Computed values

PBE+D3(BJ) run on InS, sheet, two layers, turned 180°, S over In finished: ionization potential = 6.11 eV
HSE06@PBE run on cadmium chloride (CdCl2), 2D sheet finished: ionization potential = 8.92 eV
rev-vdW-DF2 run on Si3H, sheet, two layers, turned 180°, H over H finished: ionization potential = 4.82 eV
PBE+D3 run on bismuth sulfide (Bi2S3), 2D sheet, bilayer, parallel stacking, S over Bi finished: ionization potential = 6.29 eV
RPBE run on Se1 Te1 W1, 2D sheet, bilayer, parallel stacking, Se over W (remark: doubtful) finished: ionization potential = 3.94 eV
r2SCAN+rVV10 run on tungsten sulfide (WS2), 2D sheet finished: ionization potential = 5.96 eV
r2SCAN+rVV10 run on Cr2 Se2 Te1, 2D sheet (remark: doubtful) finished: ionization potential = 5.56 eV
HSE06 run on ScGaS3, sheet (remark: doubtful) finished: ionization potential = 5.52 eV